{"compound": "Nb₅MoSb₂", "space_group": "I4/mcm", "method": "r2SCAN", "density [g/cm³]": 8.91, "energy above competing phases [meV/atom]": 214, "cohesive energy [eV/atom]": 5.47, "states at Fermi level [per eV per atom]": 1.01}
{"compound": "BaYNiO4", "space_group": "P21/m", "method": "r2SCAN+U", "density [g/cm³]": 5.94, "energy above competing phases [meV/atom]": 141}